Q: What does r2SCAN-D4//ωB97X-D3(BJ) give for the gas-phase dissociation Rh(C5Me5)(cod) → Rh(C5Me5) + cod (cod: 1,5-cyclooctadiene) (remark: not checked against measurements)?
A: The dissociation energy at 0 K is 4.06 eV.

Q: What does PBE0-D3(BJ)//ωB97X-D3(BJ) give for the dissociation of WCl3Br2 into WCl3Br and Br in the gas phase (remark: not checked against measurements)?
A: The dissociation energy at 0 K is 2.14 eV.

Task: estimate the PBE0-D3(BJ)//ωB97X-D3(BJ) result for the gas-phase dissociation TiCl4(NMe3) → TiCl4 + NMe3 (remark: not checked against measurements).
Answer: dissociation energy at 0 K 0.70 eV

Q: What does ωB97M-V//ωB97X-D3(BJ) give for the gas-phase dissociation MoCl5(NHMe) → MoCl5 + NHMe (remark: not checked against measurements)?
A: The dissociation energy at 0 K is 1.21 eV.